First-principles data

At the r²SCAN level, S_O in InGaZnO4 (indium gallium zinc oxide) in No. 10 (ordered-cation cell, O site, neighbours 1 Ga + 3 In, d_avg = 2.15 Å, M = 0 μB (q = +6), M = 1 μB (q = +5), metastable at q = +6) (remark: it has rearranged away from the named sites; the same atoms are lower as another defect; one charge is never the lowest (negative U); an unsure charge correction) shows a configuration coordinate displacement ΔQ for the +6/+5 transition of 5.41 amu^½ Å and a ΔR_max between charge states +6 and +5 of 0.43 Å.
According to optB88-vdW on rev-vdW-DF2 geometries, an ordered monolayer of the alcohol C10H5F17O (R-OH → RO* + H*, R = 1H,1H,2H,2H-perfluorodecyl, H* on a surface anion) on clean monoclinic WO3(001) (coverage 3.69 molecules nm⁻², 2 per surface cell) (remark: not checked against measurements; protons moved, so the layer isn't quite the equation's product) has a per-molecule reaction energy ΔEr (from the uncoated surface and gaseous reactant, ΔEr < 0 favorable) of -2.43 eV.
According to ωB97M-V//ωB97X-D3(BJ), gaseous TaClBr2 (name: dibromochlorotantalum) (remark: a ground state's spin is unsure) has a change in cation energy upon geometry optimization from the neutral structure of -0.28 eV and an energy of the optimised anion relative to the vertically formed anion of -0.23 eV.
At the DFT-LDA level, perovskite-type BaTiO3 in which zirconium replaces 2 of the titanium atoms in 8 formula units (one quasi-random cell, stress-free, space group Cm, pseudocubic axes a ≤ b ≤ c, single domain at 0 K and fixed strain) (remark: the same calculation in r2SCAN+rVV10 missed its lab check; the cell is polar, so this may be a frozen ferroelectric's response) shows a mean static dielectric constant ε0 of 50.4, a static κ along the a axis of 60.4, a zero-frequency dielectric constant for E ∥ b of 60.4 and a static dielectric constant along c of 30.5.